r2SCAN+D3(BJ) gives Sb2SSeTe [P21/m] (+3% biaxial strain in the (010) plane, other dimensions held) (remark: without LO-TO splitting) a highest optical phonon frequency at Γ of 278 cm⁻¹. HSE06 hybrid DFT gives tetragonal BaRuAs [P4/nmm, tetragonal] (+1% biaxial strain parallel to (001)) a density of states within about 0.2 eV of the Fermi energy of 0.505 states/eV per atom, a ΔE vs. the undeformed cell of 2.584 meV atom⁻¹ and a direction-averaged in-plane stress σip (positive for tension) of 1.383 GPa. PET-OMat-S (machine-learned potential) predicts that tetragonal Sc₃AuIn₂ [P4/mmm, tetragonal] has a shear modulus (VRH average) of 35.86 GPa, an isotropic Young's modulus in the Voigt–Reuss–Hill (VRH) scheme of 92.43 GPa, an elastic tensor component C11 of 103.4 GPa, an elastic tensor component C12 of 53.59 GPa, an elastic tensor component C13 of 61.58 GPa and an elastic tensor component C33 of 95.31 GPa. HSE06 hybrid DFT gives tetragonal MoTaNbC₃ [P4mm, tetragonal] a V/N of 10.7 Å^3/atom.